substitutional tin (Sn_Ga) with additional hydrogen near the a-Al2O3/a-InGa3Zn2O8 heterointerface, z = 0.7 Å into amorphous InGa3Zn2O8, with z = 0 at interface 1
functional: HISS
remark: one site in one model; a metastable level in HSE06; the same calculation in HSE06 missed its lab check
(+1/0) charge transition level above the VBM of amorphous InGa3Zn2O8: 2.62 eV

vacant O site near the boundary between non-crystalline HfO2 and non-crystalline InGa3Zn2O8, at a depth of 1.4 Å in amorphous InGa3Zn2O8 from interface 1, with 2 Ga and 1 Hf nearest neighbors
functional: r2SCAN
remark: one site in one model; one charge is only metastable; the glass itself may hold the carrier; includes a wider rearrangement of the stack; not converged with the cell's size; a lower structure may be missing; the same calculation in HSE06 missed its lab check
(+2/0) charge transition level above the VBM of amorphous InGa3Zn2O8: 2.34 eV